transition-state theory on rev-vdW-DF2//r2SCAN+rVV10 run on amorphous HfO2 with 6.7 OH per nm², reaction Si3H8 → SiH(SiH3)2* + H*, 1.19 nm² cell, gas at 10 Pa (remark: this method missed its lab check on sticking probabilities; one patch of a glass that a learned potential made; the product can fall back, so it assumes a further step that takes 1 s; with estimated vibrations) finished: log10 of the net rate per site in s⁻¹, ignoring competing reactions (150 °C) = -19.2, log10 of the net rate per site in s⁻¹, ignoring competing reactions (250 °C) = -18.4, log10 of the net rate per site in s⁻¹, ignoring competing reactions (350 °C) = -17.8, log10 of the net rate per site in s⁻¹, ignoring competing reactions (450 °C) = -17.4